Computed values

crystal	symmetry	system	theory	remark	result	measured
SrHOCl	P63mc	(11-20) surface, 6.2 Å film	HISS	-	calculated minimum direct energy gap 6.287 eV	-
Cu3Sn	P63/mmc	(11-20) surface, 8.2 Å film	r²SCAN+SOC	doubtful: it includes the strain energy of another functional's geometry	surface energy 1.1 J m⁻²	-
Ti₃Cu₂In₃	P-62m, no. 189	-	optB86b-vdW	-	calculated energy gap 0.0 eV	-
Sc3CoAl3Sn2	P-62m	(10-10) surface, 6.0 Å film	PBEsol+DMFT	-	calculated energy gap 0.0 eV	-
Mg₃ZnO₄	Imm2, no. 44	neutral magnesium on the zinc site, 32-atom cell, from the pure elements	rSCAN	doubtful: it includes the strain energy of another functional's geometry	defect formation energy -2.7 eV	-
RbKN6	I422	-	r2SCAN meta-GGA	-	transverse acoustic velocity vT in polycrystalline form 2.182 km/s; Debye temperature (elastic) 278.9 K	-
Ga₃AlAs₃Sb	R3m, no. 160	(11-20) facet, 10.2 Å film	HSE06 hybrid DFT	-	mean nearest-neighbour distance 2.466 angstrom; slab thickness between the outermost nuclei 9.254 angstrom; minimum atomic pair distance r_min 2.419 angstrom	-
MgSc₆HfN₈	C2/m, no. 12	neutral lithium interstitial, 48-atom cell, from the pure elements	r2SCAN meta-GGA	-	defect formation energy 2.3 eV	-
indium tribromide	C2/m, no. 12	ultrathin sheet, 2 layers	PBEsol+D3	-	electron affinity χ 4.4 eV	-
zirconium(IV) oxide	C2/m, no. 12	-	AM05	-	calculated energy gap 4.4 eV	ZrO2 (phase not stated): band gap = 5.8 eV (indirect)
Cr₃W₃Os₂S₈	P1, no. 1	-	MACE-MPA-0 (machine-learned potential)	-	bulk modulus B 110 GPa	-
MgScGa	Pnma, no. 62	-	PET-OMAD-S (machine-learned potential)	-	ΔHf -0.4 eV atom⁻¹	-
Ag₅Cu₃	R3m, no. 160	(11-20) facet, 4.2 Å film	EV93	-	average DOS within approximately ±0.2 eV of the Fermi level 0.316 states/eV per atom	-
NiV₂Se₆	C2/m, no. 12	-	vdW-DF-cx	-	average DOS within approximately ±0.2 eV of the Fermi level 0.308 states/eV per atom	-
Ta₈Mo	I4/mmm, no. 139	(1 1 0) facet, 13.9 Å film	DFT (PBEsol)	-	average DOS within approximately ±0.2 eV of the Fermi level 1.183 states/eV per atom	-
ScTiCo2	P4/mmm	-	BEEF-vdW	-	average DOS within approximately ±0.4 eV of the Fermi level 0.733 states/eV per atom; degree of spin polarisation around EF 17.66 %; highest spin magnetic moment among all atomic sites 0.744 μ_B	-